According to r2SCAN meta-GGA, near-interface oxygen vacancy in a-HfO2/a-InGaZn4O7 (in the amorphous InGaZn4O7, 1.8 Å away from interface 1) (remark: one site in one model; one charge is only metastable; the glass itself may hold the carrier; a lower structure may be missing; the same calculation in HSE06 missed its lab check) has a transition level above valence band of amorphous InGaZn4O7 (+2/0) of 2.17 eV.
At the TASK level, interstitial O near the interface of amorphous Al2O3 on amorphous InGaZn4O7 (5.1 Å into the amorphous Al2O3 from interface 1, bonded to 3 Al at charge 0, bonded to 3 Al at charge -2) (remark: one site in one model; the defect moves or rebonds away from this site; the same calculation in HSE06 missed its lab check) shows a transition level above valence band of amorphous InGaZn4O7 (0/-1) of 0.61 eV.